First-principles data

Ba2O (space group P4/nmm)
functional: rev-vdW-DF2
density: 4.02 g/cm³
energy above competing phases: 69 meV/atom
states at Fermi level: 0.57 per eV per atom

AlB2-type vanadium diboride
functional: r²SCAN
density: 5.18 g/cm³
energy above competing phases: -61 meV/atom
cohesive energy: 6.46 eV/atom
states at Fermi level: 0.39 per eV per atom
experimental value: density 5.07 g/cm³ (hexagonal, theoretical density), cohesive energy 6.334 eV per atom (derived from formation enthalpy at 298 K)

KNaO5Si2 (space group P21/c, no. 14), (0 1 0) surface
functional: r2SCAN+rVV10
surface energy: 0.62 J/m2

Ca2Hf5O12 (space group C2, no. 5)
functional: r2SCAN with independent particles and HSE06's gap
Abbe number: 43.4
spread of the onset of absorption between polarisations: 0.51 eV
electronic permittivity by independent particles: 3.89
absorption coefficient at 589 nm: 0.00 per μm

Sc2TcAg (space group P4/mmm), spin-orbit: if heavy
functional: r²SCAN
phonon-limited resistivity at 300 K along the best direction in r2SCAN, with any correction for spin-orbit coupling: 8.80 μΩ cm
ratio of the highest to the lowest resistivity by direction in r2SCAN, with any correction for spin-orbit coupling: 3.32
phonon-limited resistivity at 77 K by Ziman's formula in r2SCAN, with any correction for spin-orbit coupling: 2.57 μΩ cm
rise of the phonon-limited resistivity with temperature at 300 K in r2SCAN, with any correction for spin-orbit coupling: 0.363 % per K
Drude lifetime of the electrons at 300 K: 15.3 fs
plasma energy in r2SCAN: 4.41 eV

GePbTe2 (space group R3m, no. 160)
functional: r²SCAN
density: 7.10 g/cm³
energy above competing phases: 53 meV/atom
cohesive energy: 3.04 eV/atom

O4SnTi (space group Pmma, no. 51)
functional: r2SCAN+U
energy of formation: -2.57 eV/atom

Ru2O3F (space group Amm2), double counting: following, bands: r2scan, kelvin: 600
functional: r2SCAN+DMFT at 600 K
remark: with mostly assumed scattering
paramagnet's electronic thermal conductivity at 600 K by DMFT: 8.7 W/(m K)

silver tantalate (space group R-3c, no. 167)
functional: r²SCAN
density: 9.23 g/cm³
energy above competing phases: -1 meV/atom
cohesive energy: 6.10 eV/atom
experimental value: AgTaO3 (perovskite type): density 9.244 g/cm³ (X-ray cell volume)

Ba2CuTe4 (space group P-4m2, no. 115)
functional: r²SCAN
density: 6.10 g/cm³
energy above competing phases: 24 meV/atom
cohesive energy: 3.65 eV/atom
states at Fermi level: 0.42 per eV per atom

Pt2Ta (space group Immm, no. 71), (0 5 1) surface
functional: r²SCAN
surface energy: 2.52 J/m2

C33Si31 (space group P-43m, no. 215)
functional: r²SCAN
volume: 10.2 Å³/atom